Simulation summary

[HSE] O-on-C substitutional center near the interface of SiO2 with the polar basal planes of 4H-SiC, 0.5 Å into the 4H-SiC from interface 1, the Si face, (0001), of 4H-SiC against SiO2, at a site bonded to 4 Si (remark: one site in one model; its depth differs with its charge; this method missed its lab check): effective correlation energy U (charge +1) = 0.47 eV